First-principles data

hybrid DFT (HSE06) run on NiCdGa (Amm2) finished: V/N = 17 A^3/atom
TASK run on In2Ga2S3Se (P3m1) finished: harmonic mean of the directional hole effective masses = 0.760 m₀
DFT (r2SCAN) run on LiLuRuH6 (F-43m) (remark: without LO-TO splitting) finished: top zone-centre optical mode = 1957 1/cm
r2SCAN+D3(BJ) run on LaFBrI (R3m) (remark: doubtful) finished: harmonic mean of the directional hole effective masses = 0.920 m₀